First-principles data

Formula & System & Theory & Remark & Charge state of lowest formation energy with E$_F$ at the VBM of In$_2$O$_3$ in the bixbyite structure [e] & Charge state of lowest formation energy with E$_F$ at the CBM of In$_2$O$_3$ in the bixbyite structure [e] \\
\hline
Fe_In + H near the a-Al$_2$O$_3$/bixbyite-In$_2$O$_3$(001) interface & 3.7 Å into the bixbyite In2O3 from interface 1 & HISS & one site in one model; shallow levels aren't counted & 1 & 0.00 \\